PBEsol run on Hf2In2O7 [C2/m] finished: calculated band gap = 2.6 eV
HSE06 run on BaCaPBr [R3m] finished: calculated band gap = 2.1 eV
HISS run on Al3InP4 [Pmm2], at the lattice parameters of InAl3As4 finished: calculated band gap = 2.6 eV
LDA run on Mo3TaTi2 [P4mm] finished: calculated band gap = 0.0 eV
v2-sregTM run on Cu2V [Cmcm] finished: calculated band gap = 0.0 eV
LDA run on Al2AsP [P-4m2] finished: calculated band gap = 1.2 eV
HSE06 run on D022 NbAl3 [I4/mmm], -1% uniaxial strain along [100] finished: calculated band gap = 0.0 eV; vs observed: unstrained NbAl3 (tI8 (Al3Ti type), I4/mmm): band gap 0 eV (a metal, no gap)
HISS run on Hg4SSe2Te [Pmm2] finished: calculated band gap = 0.2 eV
PBEsol run on AlWTiC [P-3m1] finished: calculated band gap = 0.0 eV
DD-RSH-CAM+SOC run on LuSF [Cmcm] finished: calculated band gap = 3.9 eV
MS-PBEl run on Li2CaOS [P4/mmm] finished: calculated band gap = 3.4 eV
LDA run on GaPd4 [Cmmm] finished: calculated band gap = 0.0 eV
PBEsol run on Pb2ScLiO6 [R3] finished: calculated band gap = 1.2 eV
v2-sregTM run on NbNi3 [Pmmn], +2% uniaxial strain along [010], other dimensions held finished: calculated band gap = 0.0 eV
M06-SX run on MoLa6Se12 [R-3] finished: calculated band gap = 0.7 eV
HSE06 run on InZnLu2 [I4/mmm] finished: calculated band gap = 0.0 eV
HSE06 run on AgBa2O3 [Immm] finished: calculated band gap = 0.0 eV
r2SCAN0 run on Mg6GeO8 [Fm-3m], -4.5% (001) biaxial strain finished: calculated band gap = 7.7 eV
r2SCAN+D3(BJ) run on Al2Ti4O11 [P-1] finished: calculated band gap = 2.9 eV
HSE03 run on CoNi5 [P4/mmm], +1.6% uniaxial strain along [110] (remark: doubtful: the cell isn't fully relaxed) finished: calculated band gap = 0.0 eV
r2SCAN run on CsBH4 [F-43m] finished: calculated band gap = 6.1 eV
HSE06 run on GaTi6O [R-3] finished: calculated band gap = 0.0 eV
HSE06 run on BeCd2SeTe2 [Imm2] finished: calculated band gap = 1.7 eV
PBEsol run on cadmoselite (CdSe), shear strain of +1.12% between the [1-100] and [0001] directions finished: calculated band gap = 0.5 eV; vs observed: unstrained CdSe (P63mc): band gap 1.74 eV (300 K)
PBEsol+DMFT run on GaTi3 [Pm-3n] finished: calculated band gap = 0.0 eV
HSE06 run on Ga2In3P4Sb [R3m], +1.6% (0001) biaxial strain, out-of-plane dimension fixed finished: calculated band gap = 0.0 eV
HSE06 run on NiLiTe2 [R-3m] finished: calculated band gap = 0.0 eV
GW (G0W0@HSE06) run on Ag4I3Cl [Pm-3m] finished: calculated band gap = 1.7 eV
HSE06 run on AgLuSe2 [P2/m] finished: calculated band gap = 2.3 eV
r2SCAN run on AgAlSeTe [I212121] finished: calculated band gap = 1.6 eV
r2SCAN run on Al2B3P4As [R3m] finished: calculated band gap = 0.8 eV
LDA (VWN) run on Mo3TiN4 [P-3m1] finished: calculated band gap = 0.0 eV